Calculated properties

At the HSE level, P substituting for O (6-fold site) in orthorhombic La2CoO4 (Cmce) (1 in 16) shows a DOS near EF (about ±0.4 eV) of 0.001 states/eV per atom and a maximum site-projected spin moment of 2.643 μ_B.
According to HISS, a neutral interstitial Xe atom in monoclinic La3Rh2Pt7 (C2/m, no. 12) (cell size N_atoms = 36) has a DOS near EF (about ±0.4 eV) of 0.445 states/eV per atom.
At the SevenNet-l3i5 (machine-learned potential) level, orthorhombic Mg4La2PdPt (Amm2, no. 38) shows a Hill-averaged shear modulus GH of 13.22 GPa, a Hill-averaged Young's modulus of 36.75 GPa, a largest normal-mode wavenumber at the simulation cell's Brillouin-zone center of 218.2 cm⁻¹, an energy relative to the composition-weighted average of Mg2LaPd and Mg2LaPt in their Cmcm forms of 1.655 meV/atom, a VRH Poisson's ratio of 0.389 and a longitudinal sound velocity vl (polycrystalline) of 3.521 km s⁻¹.
According to HISS, rhombohedral Mo3Se4 (R-3, no. 148) has a theoretical maximum gap around the Fermi energy of 1.705 eV and a theoretical occupied-unoccupied gap of 0.134 eV. As measured, it has a band gap of 0 eV (Chevrel phase, a metal, no gap).
At the r²SCAN level, a monoclinic Ag2CdSiSSe3(010) slab (Cm, no. 8) (8.2 Å thick film) shows an electron affinity (EA) of 4.4 eV.
According to BEEF-vdW, a neutral Fe antisite on the Ga site in trigonal Fe6Ga2B (P31m, no. 157) (cell size N_atoms = 27) has a DOS near EF (about ±0.4 eV) of 0.720 states/eV per atom, an electron spin polarization in an energy window around EF of -39.85 %, a net magnetic moment of the simulation cell (spin only) of 43.48 μ_B and a maximum site-projected spin moment of 2.611 μ_B.
According to r2SCAN+SOC, a tetragonal Hf5In(110) slab (P4/mmm, no. 123) (8.8 Å thick film) has a DOS near EF (about ±0.2 eV) of 1.038 states/eV per atom.
According to GGA-PBEsol, a neutral vacancy on the Hf sublattice (next to 6 Hf, 3 Nb and 3 Ti) in trigonal Hf2Ti3Nb3C4 (P3m1, no. 156) (48-site supercell, all Δμ = 0 relative to the elemental phases) has a formation enthalpy of 2.4 eV.
According to DFT-LDA, a neutral vacancy on the Cu sublattice (7-fold site) in trigonal MgCuAs (P3m1, no. 156) (54-site supercell, all Δμ = 0 relative to the elemental phases) (remark: doubtful: it includes the strain energy of another functional's geometry) has a formation enthalpy of -0.5 eV.
According to MGGAC, the (110) surface of Nb2VAu (P4/mmm) (9.1 Å film) has a DOS near EF (about ±0.2 eV) of 0.947 states/eV per atom.
At the GGA-PBEsol level, RhCo (P4/mmm) shows a lowest zone-center optical phonon frequency (negative if imaginary) of 193.1 cm⁻¹.
According to r²SCAN, tetragonal ordered AmAs0.5P0.5 (P4/mmm, no. 123) has a mean atomic volume of 25 Å^3/atom.